Simulation summary

AcCd2BiO6 in R3, R3 order with 50% unlike pairs by HSE06 hybrid DFT => calculated electronic band gap 1.89 eV